When the bcc Mo Σ17(530)/[001] symmetric tilt GB with O solute atoms (segregant areal density 1.15 nm^-2) is calculated with RPBE (remark: the same calculation in r2SCAN missed its lab check), the most negative segregation energy among the sites, from the most stable site in bulk Mo (negative = attractive) is -2.09 eV.